Computed values

PdTaF$_{6}$ (space group Fm$\bar{3}$m) was studied in DFT-LDA, where its energy of formation equals -2.58 eV/atom.
MgAlB$_{4}$ (space group P6/mmm) was studied in RPA@r²SCAN, where its energy of formation equals -0.18 eV/atom.
Ga$_{6}$AlP$_{6}$As (space group R3m) was studied in HSE, where its energy of formation equals -0.53 eV/atom.
BaCa$_{3}$Rh$_{6}$Cu$_{2}$ (space group R3m) was studied in MACE-MPA-0 (machine-learned potential), where its energy of formation equals -0.29 eV/atom.
Sr3SiS (space group Pm-3m) was studied in PBEsol+SOC, where its energy of formation equals -0.78 eV/atom.
In7P2AsSb4 (space group R3m) was studied in DFT-LDA (remark: doubtful: it includes the strain energy of another functional's geometry), where its energy of formation equals -0.09 eV/atom.
Hf$_{3}$Rh (space group Pm$\bar{3}$n) was studied in GGA-PBEsol, where its energy of formation equals -0.32 eV/atom.
Within rVV10, W$_{2}$TiSe$_{6}$ (space group P$\bar{6}$m2) is found to have an energy of formation of -0.60 eV/atom.